Simulation summary

BaGa2Si2 [I4/mmm]; DFT (PBE); density 5.04 g/cm³; energy above competing phases 80 meV/atom; cohesive energy 3.51 eV/atom; states at Fermi level 0.39 per eV per atom
ScHO [P21/c, monoclinic]; r²SCAN+D4; density 3.13 g/cm³; energy above competing phases 60 meV/atom
Li3AlGeO5 [C2/c, monoclinic]; r2SCAN meta-GGA; density 4.13 g/cm³; energy above competing phases 60 meV/atom; cohesive energy 5.04 eV/atom
ScZrGaN [P63mc]; r2SCAN meta-GGA; density 5.73 g/cm³; energy above competing phases 124 meV/atom; cohesive energy 5.66 eV/atom; states at Fermi level 0.25 per eV per atom